Calculations on Cd1 O6 Pb1 Y2 (No. 146) with DFT-PBEsol yield a polycrystalline shear modulus in the Voigt-Reuss-Hill approximation of 46.22 GPa, a VRH Young's modulus of 124.1 GPa, an elastic stiffness coefficient c11 of 222.7 GPa, an elastic stiffness coefficient c12 of 129.8 GPa and an elastic stiffness coefficient c13 of 91.53 GPa.

With DFT-r2SCAN, we obtain for Al1 C2 Nb2 Ti1 (No. 156) a lattice parameter along the a axis of 3.111 Å, a c-axis lattice parameter of 18.86 Å, a ρ of 5.981 g/cm^3 and a mean nearest-neighbour (NN) spacing of 2.275 Å.

Calculations on N1 Ti1 V1 (No. 156) with r2SCAN+SOC yield an average volume per atom of 11.3 Å³ per atom.

With DFT-HSE06, we obtain for AlB2N3 (P-4m2) (+1% biaxial strain in the (001) plane) an εzz (z normal to the (001) plane) of -0.546 %.

Calculations on Ga2 Sc1 Y1 Zn2 (No. 164) with DFT-HSE06 (remark: doubtful: it includes the strain energy of another functional's geometry) yield a formation energy per atom of -0.62 eV/atom.

Calculations on Na2Pd3O4 (Immm) with DFT-r2SCAN yield a formation energy per atom of -0.99 eV/atom.

Calculations on Cd4 S2 Se3 Zn1 (No. 160) with MS-PBEl yield an average volume per atom of 26.8 Å³ per atom.

Calculations on CsYIn2I6 (R3) with DFT-r2SCAN yield a formation energy per atom of -1.35 eV/atom.

Calculations on Au1 Ca1 Li1 Zr1 (No. 216) with PET-MAD-S 1.6 (machine-learned potential) yield an isotropic aggregate VP of 3.862 km/s, a S-wave velocity of the polycrystalline material of 1.974 km/s and a Debye temperature from elastic constants of 239.1 K.

With MS2, we obtain for C5 Mo1 Si3 Ti1 (No. 156) (+2% isotropic strain within the (0001) plane) a density of states within about 0.2 eV of the Fermi energy of 0.305 states/eV per atom.

With DFT-HSE06, we obtain for Cd3 Se3 Te1 Zn1 (No. 8) a lowest q = 0 optical phonon frequency ν_opt (minus sign if imaginary) of 33.10 1/cm.

Calculations on lead polonide (No. 216) with DFT-PBEsol (remark: without LO-TO splitting) yield an ω_max(Γ) of 91 1/cm.

With DFT-r2SCAN, we obtain for Cu2 Se2 Si1 Te2 Zn1 (No. 42) a calculated VBM–CBM gap of 0.35 eV.

Calculations on Ge3C (P-3m1) with GFN1-xTB (tight binding) yield a density of states within about 0.2 eV of the Fermi energy of 0.141 states/eV per atom, a polycrystalline shear modulus in the Voigt-Reuss-Hill approximation of 32.15 GPa, a VRH Young's modulus of 86.70 GPa, an elastic stiffness coefficient c11 of 132.1 GPa, an elastic stiffness coefficient c12 of 85.70 GPa and an elastic stiffness coefficient c13 of 56.42 GPa.

Experiment gives BaO (Fm-3m) a band gap of 4.2 eV (single crystal). Calculations on rock-salt barium monoxide (No. 225) with DFT-PBEsol yield a calculated VBM–CBM gap of 1.83 eV.

Calculations on Ga1 Ru2 Si1 Y1 (No. 107) with AM05 yield a formation energy per atom of -0.66 eV/atom.